Computed values

- the gas-phase dissociation PtCpMe3⁻ (rearranged) → PtCpMe2 + CH3⁻: ωB97M-V//ωB97X-D3(BJ) (remark: not checked against measurements) dissociation energy (T = 0 K) 2.46 eV
- cassiterite (tin(IV) oxide), migration of the Fe interstitial, path: the lowest for long-range travel along one line, charge +3: r2SCAN (remark: the supercell may bias an open shell's anisotropy; not checked against measurements) migration energy Em at ΔV/V0 = -1.5% (hydrostatic) 0.224 eV, migration energy Em at ΔV/V0 = +1.5% (hydrostatic) 0.152 eV, migration energy at -2% biaxial strain in the (001) plane 0.246 eV, migration energy at +2% biaxial strain in the (001) plane 0.129 eV, lowest migration barrier over all orientations with uniaxial stress along [100] giving -1% strain 0.262 eV, lowest migration barrier over all orientations with uniaxial stress along [100] giving +1% strain 0.251 eV
- 4H-SiC in P63mc, Al on Si's site next to a vacancy of Si, on the hexagonal site of Si and the quasi-cubic site of Si, net spin 3 μB at charge -2 and 2 μB at charge -3: r2SCAN (remark: the spin is unsure; the pair isn't bound at some charges; such barriers missed their lab check, and real ones can be far lower) classical barrier to electron trapping by the defect in charge state -2, from configuration-coordinate curves 0.00 eV, Marcus activation energy for electron capture by the defect in charge state -2 0.00 eV
- gallium zinc oxide (amorphous, 5 Ga per 1 Zn), Ga atom (bonded to 5 O; 2.96 Å from the defect) at an O vacancy (charge +2; the missing O was bonded to 3 Ga and 1 Zn; nearest metals Ga at 1.9 Å, Ga at 2.3 Å, Zn at 2.5 Å, Ga at 2.8 Å and Ga at 3.0 Å): r2SCAN (remark: not checked against measurements; a learned potential made the glass; includes a lasting rearrangement of the glass; without the cell's charged background, about 0.2 eV higher per unit of positive charge; with the core hole its sign may differ) Ga 1s binding energy shift in the initial-state approximation, relative to the Ga mean in the pristine film 0.34 eV, initial-state Ga 1s core-level binding energy shift relative to the same atom in the defect-free structure 0.21 eV
- amorphous 3:1:1 indium-gallium-zinc oxide, Ga atom (with a share of the trapped electrons; neighbours O at 1.88, 1.90 and 1.96 Å; nearest metal In at 2.71 Å; 1.75 Å from the defect) at an O vacancy with one H 2.7 Å away (charge -1; as H on metal; the missing O was bonded to 2 In and 1 Ga; the metals nearest to the vacant site are In at 1.5 Å, Ga at 1.7 Å, In at 2.9 Å, Zn at 3.2 Å and In at 3.3 Å): r2SCAN ΔSCF (remark: not checked against measurements; a learned potential made the glass; metals trap two of the electrons, and in HSE06 such forms are almost never as stable as charge +1; includes a lasting rearrangement of the glass; without the cell's charged background, about 0.2 eV higher per unit of positive charge) Ga 2p core-level binding energy shift relative to the Ga average in the defect-free film -0.16 eV
- β-Si₃N₄(0001) surface with 6.0 NH₂/nm² and 6.0 NH/nm², reaction N-H* + B(OMe)3 → N-B(OMe)2* + MeOH (first ligand exchange), simulation cell of area 1.50 nm²: transition-state theory on HSE06-D3(BJ)//r2SCAN+rVV10 with a ωB97M-V cluster correction (remark: r2SCAN+rVV10 missed its lab check on barriers) lg(k/s⁻¹) for passage over the barrier from the adsorbed state at 100 °C -4.1, lg(k/s⁻¹) for passage over the barrier from the adsorbed state at 200 °C -0.8, lg(k/s⁻¹) for passage over the barrier from the adsorbed state at 300 °C 1.4, lg(k/s⁻¹) for passage over the barrier from the adsorbed state at 400 °C 2.9
- amorphous In-Ga-Zn oxide (In:Ga:Zn = 3:2:1), O atom (bonded to 2 In and 2 Ga; 3.27 Å from the defect) at interstitial H (charge -1; as a hydroxyl; nearest metals Ga at 2.3 Å, Zn at 2.6 Å, In at 2.7 Å, Ga at 2.7 Å and Ga at 3.0 Å): r2SCAN (remark: such values missed their lab check; a learned potential made the glass; it may ionize in a larger cell; metals trap two of the electrons, and in HSE06 such forms are almost never as stable as charge +1) C_Q (e²qQ/h) of ¹⁷O 2.86 MHz, EFG asymmetry parameter η 0.46
- solution-phase reaction S(O)₂(OH)(OOH) + SiH(OH)₃ → H₂SO₄ + Si(OH)₄ (solvent: water), solutes in molecular (undissociated) form, 1 M in pure water, implicit solvation only: ωB97M-V/C-PCM//B3LYP-D4 (remark: checked against only a few measurements) free-energy change ΔG from reactants to products at 25 °C -464.5 kJ/mol
- reaction Al(C2H5)2(Cp)* → Al(C₂H₅)₂* + (Cp)* on Al/Rh-terminated RhAl(110): harmonic transition-state theory on rev-vdW-DF2 (remark: this method missed its lab check on barriers; an adsorbate's ring lies on the surface, and has nearly left its metal) log10 of the forward rate coefficient in s⁻¹ at 200 °C 7.6, log10 of the forward rate coefficient in s⁻¹ at 300 °C 8.8, log10 of the forward rate coefficient in s⁻¹ at 400 °C 9.7
- amorphous InGaZnO₄ quenched at 3 K/ps, In atom (neighbours O at 2.02, 2.02, 2.07 and 2.16 Å; nearest metal Ga at 2.99 Å; 2.36 Å from the defect) at an O vacancy (charge +2; the missing O was bonded to 2 In, 1 Ga and 1 Zn; nearest metals Zn at 2.3 Å, Ga at 2.3 Å, In at 2.4 Å, In at 2.4 Å and Zn at 3.7 Å): LAK ΔSCF on r2SCAN geometries (remark: not checked against measurements; a learned potential made the glass; without the cell's charged background, about 0.2 eV higher per unit of positive charge) In 3d core-level binding energy shift relative to the In average in the defect-free film 0.28 eV
- AlN (0001) face with adsorbed fluorine (F/top-layer Al atomic ratio = 0.75), F atom (bonded to H, and to Al of the surface) of intact adsorbed HF, adsorbate coverage of 1.00 per nm²: PBEsol ΔSCF on r2SCAN+rVV10 geometries (remark: not checked against measurements; the slab has an unscreened polarization field; partly dissociated, with a bond stretched by over 18%; a bond of the surface opens) F 1s core-level shift (CLS) from the line of F bound to H in gas-phase HF -1.41 eV
- the reaction Hf(NH2)Cl2* → Hf(HCl)(NH)Cl* on Hf/N-terminated HfN(100): harmonic transition-state theory on rev-vdW-DF2 (remark: this method missed its lab check on barriers; the path's real top is probably higher; only an estimate, as no saddle converged) log10 of the forward rate coefficient in s⁻¹ at 200 °C -7.6, log10 of the forward rate coefficient in s⁻¹ at 300 °C -3.6, log10 of the forward rate coefficient in s⁻¹ at 400 °C -0.9, log10 kb(300 °C) in s⁻¹, backward reaction 12.7
- gallium zinc oxide (amorphous, 1 Ga per 2 Zn), Ga atom (with a share of the trapped electrons; neighbours O at 1.86, 1.89 and 1.94 Å; nearest metal Ga at 2.47 Å; 3.79 Å from the defect) at interstitial H (charge -1; as a hydroxyl; nearest metals Zn at 2.4 Å, Zn at 2.5 Å, Ga at 2.6 Å, Zn at 2.7 Å and Ga at 3.2 Å): r2SCAN ΔSCF (remark: not checked against measurements; a learned potential made the glass; the structure isn't a minimum in HSE06; metals trap two of the electrons, and in HSE06 such forms are almost never as stable as charge +1; includes a lasting rearrangement of the glass; without the cell's charged background, about 0.2 eV higher per unit of positive charge) Ga 2p core-level binding energy shift relative to the Ga average in the defect-free film 0.09 eV
- amorphous Al3O3N, reaction Al-O + NH3 → Al-NH2 + H-O of one molecule with one Al-O bond, at one 1.86 Å bond picked as typical, with the attacked Al bonded to 5 O and 1 N, and the leaving O to 3 Al at angles of 129° and 140° to the bond: r2SCAN on r2SCAN+rVV10 geometries (remark: barely checked against measurements; a learned potential made the glass; other bonds change too; probably about 0.2 eV too low, to judge by coupled cluster on molecules; the search is unsure in glasses with a metal; includes a lasting rearrangement of the glass) energy of the activated complex relative to the free gas and the bare glass 3.73 eV
- aqueous scission of the silicon–oxygen bond in Si(OH)₃-OSi(OH)₃ (a molecular model for SiO₂) by H₃PO₄ in the presence of H₃O⁺, explicit solvation by 3 extra waters, 1 molar etchant in preassociated form, associative channel, distinct from the lowest channel identified: PBE0-D3(BJ)/SMD//B3LYP-D4 (remark: this method missed its lab check) ΔG‡ at 25 °C (maximum rise in G from the reactants or any prior minimum) 74.1 kJ/mol
- R-type (parallel) bilayer GaSe with the stacking sequence AbbA BccB, εxx = εyy = +4%, atomic planes listed from the bottom, A/B/C for anions and a/b/c for cations: r2SCAN+rVV10 (remark: not checked against measurements) calculated energy band gap 1.14 eV
- Mo(CO)6 adsorbed on bare wurtzite ZnO(10-10), coverage 0.75 per nm², intact: r2SCAN+rVV10 (remark: not checked against measurements) adsorption energy (negative if bound) -1.53 eV
- indium gallium oxide (amorphous, 1 In per 1 Ga), O atom (neighbours In at 2.05 Å (which has 4 O), In at 2.16 Å (5 O), In at 2.31 Å (6 O), In at 2.35 Å (6 O); 2.18 Å from the defect) at an O vacancy (charge +2; the missing O was bonded to 3 In and 1 Ga; nearest metals In at 2.4 Å, In at 2.4 Å, Ga at 2.5 Å, In at 2.6 Å and Ga at 3.1 Å): r2SCAN (remark: not checked against measurements; a learned potential made the glass; includes a lasting rearrangement of the glass; without the cell's charged background, about 0.2 eV higher per unit of positive charge; with the core hole its sign may differ) O 1s binding energy shift in the initial-state approximation, relative to the O mean in the pristine film 0.37 eV, initial-state O 1s core-level binding energy shift relative to the same atom in the defect-free structure 0.80 eV
- P substituting for Co at the coincidence interface of B20 CoSi(001) with N-terminated TiN(111), area per solute 1.15 nm², supercell with 6:15 surface cells, rotation angle 0°, in-plane strains in TiN of 1.5% and -2.4%: PBEsol (remark: not checked against measurements; an idealized interface, with no sites tried inside the TiN; the interface was relaxed in a higher electronic state; the solute relaxes over 1 Å off that site) min E_seg vs. substitutional solute in bulk CoSi (E_seg < 0: segregation favored) -3.26 eV
- alpha-quartz silicon(IV) oxide in No. 154, pair made of Zr incorporated on the Si sublattice and Ga incorporated on the Si sublattice (Zr(Si)–Ga(Si)), net magnetization 2 μB (q = +1), 1 μB (q = 0), metastable geometry for q = +1: r2SCAN (remark: the same atoms are lower as another defect; one charge would lose its carrier to a band; depends on the cell's size; such barriers missed their lab check, and real ones can be far lower) classical hole trapping barrier from configuration-coordinate potential energy curves, defect charge 0 before capture 0.23 eV
- solid Pt2(CO)2Cl4, molecular crystal, space group P42/m, 2 formula units per primitive cell: rev-vdW-DF2 ρ 4.556 g/cm3, lattice constant a 10.785 Å, lattice constant c 3.685 Å, lowest optical phonon frequency ω_opt(Γ) 17 1/cm
- hydroxylated h-La₂O₃(0001) (10.0 OH nm⁻²), band of the Hf-O stretch of O bonded to Hf and three La (mixed with the La-O stretch of O bonded to Hf and three La; one mode per cell) at the reacting site before the step O-H* + O-HfCl3* → (O)2HfCl2* + HCl (earlier: HfCl4 binds at O-H and loses Cl as HCl), simulation cell of 1.2 nm²: PBEsol (remark: not checked against measurements; one of several forms of this termination) absolute IR intensity A per cell (E-field perpendicular to the surface) 83 km/mol
- H interstitial in amorphous In-Si-O (In:Si = 14:1), sample #2, 152 atoms: r2SCAN (remark: a learned potential made the glass; the activation energy is too high, to judge by measurements on In-Ga-Zn oxides) activation energy for long-range migration out of the deepest trap site, charge +1 1.28 eV
- scandium-doped, cation-deficient ZnO, hexagonal BN-like polymorph with planarity enforced, 12.5% dopant and 6.25% compensating vacancies on cation sites, 0 GPa, Zn₃₉Sc₆O₄₈ quasirandom supercell, single configuration: PBEsol (remark: the same calculation in HSE06 missed its lab check) calculated energy band gap (counting any defect levels) 1.33 eV
- interstitial B in the Rh(100) subsurface, 1.7 B atoms/nm², lowest-energy site within 2.15 Å below the surface: rev-vdW-DF2 vertical offset of B above the highest atoms of the clean substrate -1.64 angstrom, B–Rh NN distance 1.96 angstrom, Bader charge of the boron atom 0.39 e
- second transition state in the aqueous oxidation of the Si-H bond of Si(SiH3)2(OH)-H (a cluster model of silicon) by H2O2, 3 further explicit waters, etchant at 1 mol/L, multistep oxidation; at this point: H-O forms, Si-H breaks, O-O breaks and H transfer: B3LYP-D4/C-PCM Si-H bond distance (bond to the leaving group) 1.611 angstrom, imag. freq. (abs. value) 587 1/cm
- amorphous 10:1:1 indium-gallium-zinc oxide, O atom (bonded to 3 In at 2.09 to 2.21 Å) (the lower in coupling of 2 such), quenched, defect-free, sample ID 5: r2SCAN with semicore states (remark: such values missed their lab check; a learned potential made the glass) C_Q (e²qQ/h) of ¹⁷O 3.21 MHz
- product complex of the gas-phase ligand exchange NiH(tmeda)Cl + SiH4 → NiH2(tmeda) + SiH3Cl, triplet; tmeda: tetramethylethylenediamine: ωB97X-V distance between the Ni and Cl atoms whose bond is broken in the reaction 4.40 angstrom, Ni-Cl MBO (bond broken on reaction) 0.03, distance between the Si and H atoms whose bond is broken in the reaction 1.79 angstrom, Si-H MBO (bond broken on reaction) 0.45, Ni-H bond distance (bond that forms during the reaction) 1.68 angstrom, Ni–H Mayer BO (bond made in the reaction) 0.45
- F_O in the Ti₃AlC(001)/m-HfO₂(001)/Ti₃AlC(001) stack, in monoclinic HfO₂, 5.4 Å from the outermost electrode layer at interface 1, site with 3 Hf nearest neighbours, areal density 7.5×10¹³ cm⁻²: LAK (remark: one site in one model) equilibrium defect charge state at the electrode's Fermi level 1 e
- indium zinc oxide (amorphous, 1 In per 2 Zn), Zn atom (bonded to 4 O; 3.33 Å from the defect) at interstitial H (charge +1; as a hydroxyl; nearest metals Zn at 2.2 Å, Zn at 2.5 Å, In at 2.6 Å, In at 2.6 Å and In at 2.8 Å): LAK on r2SCAN geometries (remark: such values missed their lab check; a learned potential made the glass) zinc-67 quadrupolar coupling C_Q -8.6 MHz
- H₃PO₄-induced Si–N bond rupture in SiH₃–NHSiH₃ (a model compound for polysilazane or hydrogen-rich nitride) in aqueous media, plus 3 explicit H2O, etchant conc. 1 M, proceeding associatively: ωB97M-V/C-PCM//B3LYP-D4 (remark: this method missed its lab check; rough, as its top isn't a saddle; ωB97M-V's Si-N barriers are far below those from measured etch rates) ΔG‡ at 25 °C (maximum rise in G from the reactants or any prior minimum) 58.1 kJ/mol, log10 of the per-bond transition state theory rate in s⁻¹ at 25 °C in 1 M etchant 2.6
- homogeneous gas-phase protolytic reaction between TiH₂Br₂ and H₂ producing TiH₃Br and HBr: ωB97X-D3(BJ) ΔSr(T = 298 K, P = 1 bar) 21.0 J/(mol K), ΔZPE of reaction 1.2 kJ/mol